- hexagonal CeNiGe (P6_3/mmc, no. 194): r2SCAN net magnetic moment μ 0.00 μB/atom
- monoclinic IrCu2 (C2/m, no. 12): r2SCAN net magnetic moment μ 0.00 μB/atom
- monoclinic TaReO6 (P2_1/m, no. 11): r2SCAN+rVV10 net magnetic moment μ 0.00 μB/atom
- PtS (P42/mmc): r2SCANh net magnetic moment μ 0.00 μB/atom
- double perovskite LiBa2ReO6 (Fm-3m): r2SCAN+rVV10 net magnetic moment μ 0.00 μB/atom
- orthorhombic PbMg11Zn24O36 (Fmm2, no. 42): r2SCANh net magnetic moment μ 0.00 μB/atom
- FeGa2Se4 (I-4): r2SCAN net magnetic moment μ 0.00 μB/atom
- orthorhombic HfZn4 (Imma, no. 74): r2SCAN net magnetic moment μ 0.00 μB/atom
- orthorhombic Zr2ON2 (Ibca, no. 73): r2SCAN net magnetic moment μ 0.00 μB/atom
- orthorhombic Ca6Pd5 (Immm, no. 71): r2SCAN-L net magnetic moment μ 0.00 μB/atom
- trigonal Sc35FeSb18P18 (P3m1, no. 156): r2SCAN (remark: the magnetic order is undecided) net magnetic moment μ 0.05 μB/atom
- tetragonal Nb3Te2 (I4/mmm, no. 139): LDA net magnetic moment μ 0.00 μB/atom
- LaSe2 (P21/c): r2SCAN+rVV10 net magnetic moment μ 0.00 μB/atom
- rock-salt sodium fluoride: r2SCAN+rVV10 net magnetic moment μ 0.00 μB/atom
- hexagonal CsTbS2 (P6_3/mmc, no. 194): r2SCAN+rVV10 (remark: 4f moments left out) net magnetic moment μ 0.00 μB/atom
- rhombohedral YHf3N4 (R-3m, no. 166): PBEsol net magnetic moment μ 0.00 μB/atom
- CuIn2Se4 (Fd-3m): r2SCAN+rVV10 net magnetic moment μ 0.00 μB/atom
- hexagonal Hf6CoGa2 (P-62m, no. 189): PBEsol net magnetic moment μ 0.00 μB/atom
- famatinite (Cu3SbS4): r2SCAN0 net magnetic moment μ 0.00 μB/atom
- Sc4SeS4 (Cm): r2SCAN+rVV10 net magnetic moment μ 0.00 μB/atom
- Ge38Sb7PI8 (R3): HSEsol net magnetic moment μ 0.00 μB/atom
- MgAgAs-type LuNiSb: r2SCAN net magnetic moment μ 0.00 μB/atom
- tetragonal CuCd2GaTe4 (I-42m, no. 121): r2SCAN+rVV10 net magnetic moment μ 0.00 μB/atom
- Cd2TeCl3 (P21/c): r2SCAN+D4 net magnetic moment μ 0.00 μB/atom